Ta2VO3(AsO4)3 [P2/c, monoclinic] / r²SCAN+D4 / volume 11.9 Å³ per atom
FeZr4Ru3Te4 [Pm, monoclinic] / r²SCAN+rVV10 / energy of formation -0.52 eV per atom
barium nickelate (BaNiO3) [Pnma, orthorhombic] / r²SCAN+U / net moment 0.00 μB per atom
LiPa2TaO8 [P-42m, tetragonal] / DFT-r2SCAN / density 8.89 g/cm³ / cohesive energy 7.17 eV/atom